First-principles data

We ran PBEsol ΔSCF on r2SCAN geometries on an oxygen divacancy in IGZO (P2/m) (Ga and Zn ordered in rows, charge 0, on the O site with 2 Ga at 1.88 to 2.15 Å and 2 Zn at 1.97 Å, atom: Zn with 4 O at 2.01 to 2.26 Å, 1.7 Å from the defect) (remark: such values missed their lab check, which had only other elements) and found that its core-level Zn 2p binding-energy shift (relative to the perfect crystal) is 0.21 eV.